First-principles data

Formula & Symmetry & Case & Theory & Remark & Result \\
\hline
rock-salt YP & Fm-3m & (100) surface, slab: large & the study of adsorption in HSE06+D4 (starting from r2SCAN's structures) & - & H adsorption energy (HSE06+D4) 0.43 eV \\
D023 TiAl$_{3}$ & - & (114) surface & the study of adsorption in HSE06+D4 (starting from r2SCAN's structures) & - & H adsorption energy (HSE06+D4) -0.67 eV; N adsorption energy (HSE06+D4) -1.83 eV; ΔE_H* − ΔE_N* at the HSE06-D4 level 1.16 eV \\
TaGe$_{2}$ & Fddd, no. 70 & (311) surface & the study of adsorption in HSE06+D4 (starting from r2SCAN's structures) & - & H adsorption energy (HSE06+D4) -0.26 eV; Cl adsorption energy (HSE06+D4) -1.80 eV; ΔE_H* − ΔE_Cl* at the HSE06-D4 level 1.54 eV \\
Pd$_{3}$Sn$_{2}$S$_{2}$ & R$\bar{3}$m, no. 166 & (0001) surface & the study of adsorption in HSE06+D4 (starting from r2SCAN's structures) & - & H adsorption energy (HSE06+D4) 0.07 eV; ΔE$_{ads}$(CO) at the HSE06-D4 level -0.35 eV; E$_{ads}$(H) − E$_{ads}$(CO) (HSE06+D4) 0.42 eV \\
Pd$_{4}$S & P$\bar{4}$2$_{1}$c, no. 114 & (112) surface & the study of adsorption in HSE06+D4 (starting from r2SCAN's structures) & - & H adsorption energy (HSE06+D4) -0.77 eV \\
Ti2ON & P-62m & (10-12) surface & the study of adsorption in HSE06+D4 (starting from r2SCAN's structures) & - & H adsorption energy (HSE06+D4) -0.91 eV \\
ScAu3Zn2 & P-3m1 & (0001) surface & the study of adsorption in HSE06+D4 (starting from r2SCAN's structures) & - & H adsorption energy (HSE06+D4) -0.08 eV; ΔE$_{ads}$(CO) at the HSE06-D4 level -0.65 eV; E$_{ads}$(H) − E$_{ads}$(CO) (HSE06+D4) 0.57 eV \\
Ni$_{5}$Zn$_{3}$GaAs & R3m, no. 160 & (0001) surface & the study of adsorption in HSE06+D4 (starting from r2SCAN+rVV10's structures) & on one of two sides that nearly tie & H adsorption energy (HSE06+D4) -0.55 eV \\